Na3BSe2S (space group Cc) | DFT (PBEsol) | mixing energy relative to Na3BS3 and Na3BSe3 in the C2/c structure 1.441 meV/atom